## Li2Mo2N3S (space group P3m1, No. 156)
r²SCAN+rVV10 results
cell volume per atom: 11 A^3/atom

## La2CuGaO6 (space group I4/m, No. 87)
DFT (r2SCAN) results
theoretical direct gap E_g^dir: 0.83 eV

## SrHf(BO3)2 (space group P2_1/m, No. 11)
DD-r²SCANH with spin-orbit coupling results
excess of the smallest direct bandgap over the fundamental bandgap at the DD-r2SCANH level: 0.03 eV

## S4N2 (space group P4_2nm, No. 102)
r²SCAN+D4 results
ρ_calc: 2.13 g/cm^3
energy above the convex hull of competing phases: 447 meV/atom
experimental value: S4N2 (phase not stated): density 2.21 g/cm³

## Sr2Ni5O10Br2 (space group P-1, No. 2)
r²SCAN+rVV10 results
remark: the magnetic order is undecided
magnetic moment: 0.0 Bohr magnetons per atom

## C3H3S2I (space group Cmcm, No. 63)
r²SCAN+D4 results
cell volume per atom: 20 A^3/atom

## CaCN2 (space group R-3m, No. 166)
DFT (r2SCAN) results
ρ_calc: 2.30 g/cm^3
cohesive energy: 5.84 eV/atom
experimental value: density 2.29 g/cm³ (trigonal, 293 K)

## TlLaTiO4 (space group P4/nmm, No. 129)
hybrid DFT (HSE06) results
cell volume per atom: 16 A^3/atom

## La2S3 (space group Cmcm)
r²SCAN+rVV10 results
ρ_calc: 4.67 g/cm^3
energy above the convex hull of competing phases: 73 meV/atom
cohesive energy: 6.00 eV/atom
experimental value: La2S3 (phase not stated): density 5000 kg/m³, cohesive energy 683.6 kcal/mol

## WIr5P (space group P4/mmm)
DFT (r2SCAN) results
bulk modulus K: 331 GPa

## Li2CdGe (space group P4/nmm, No. 129)
DFT (r2SCAN) results
shear modulus μ: 24 GPa
elastic modulus: 62 GPa

## NaMo2O4 (space group P2/m, No. 10)
r²SCAN+U results
magnetic moment: 0.0 Bohr magnetons per atom

## MgSbS2Br (space group C2/m, No. 12)
r²SCAN+rVV10 results
cell volume per atom: 23 A^3/atom

## Rb3LuCl6 (space group R-3, No. 148)
DFT-PBE results
theoretical energy gap: 5.1 eV

## ordered MgTe0.2Se0.6S0.2 (space group P1, No. 1)
r²SCAN+rVV10 results
ΔE_f: -1.4 eV/atom

## ReCoP (space group Pnma)
DFT (r2SCAN) results
shear modulus μ: 136 GPa
elastic modulus: 353 GPa

## MnFeAsO6 (space group P-42_1m, No. 113)
a study of an altermagnet's splitting in HSE06 (with r²SCAN+U's k-mesh correction) results
remark: from a coarse k-mesh
mean AM spin splitting at the HSE06 level: 0.130 eV

## Sb (space group I-43d)
DFT-PBE results
ρ_calc: 7.18 g/cm^3
energy above the convex hull of competing phases: 193 meV/atom
cohesive energy: 2.50 eV/atom
DOS at E_F: 0.52 per eV per atom
experimental value: Sb (R-3m): cohesive energy 264.4 kJ/mol; Sb (hexagonal, R-3m): density 6.684 g/cm³ (298 K)

## Ba2ThTiO6 (space group Fm-3m, No. 225)
DFT (r2SCAN) results
ΔE_f: -3.5 eV/atom

## Li2Mn3O2F4 (space group P-4m2), transition: Curie
r²SCAN+U fit to orders results
mean-field Curie temperature from energy mapping: 311 K
Weiss temperature θ from a fit to spin-configuration energies: -713 K
spin-wave bandwidth from exchange constants fitted to magnetic orderings: 49 meV

## Ba2Ga3Si (space group P6/mmm, No. 191)
DFT (r2SCAN) results
theoretical energy gap: 0.0 eV

## Tl2Hg3Ge2Te8 (space group C2, No. 5)
r²SCAN+rVV10 results
magnetic moment: 0.0 Bohr magnetons per atom

## LiTh2Co3 (space group P6_3/mmc, No. 194), nonmagnetic calculation
DFT (r2SCAN) results
ρ_calc: 11.14 g/cm^3
cohesive energy: 4.47 eV/atom
DOS at E_F: 0.461 per eV per atom

## Y2TlAs (space group P63/mmc)
BEEF-vdW results
ρ_calc: 6.73 g/cm^3
DOS at E_F: 0.65 per eV per atom